{"compound": "Cs2WOBr2Cl3", "space_group": "Fmm2", "method": "SCAN+rVV10", "computed energy band gap [eV]": 0.00}